Compound & Space group & Functional & Density [g/cm^3] & Energy above the lowest-energy combination of other phases [meV atom⁻¹] & Cohesive energy of the solid [eV/atom] \\
\hline
CdCaSe2 & R-3m & r²SCAN+rVV10 & 5.32 & 56 & 3.71 \\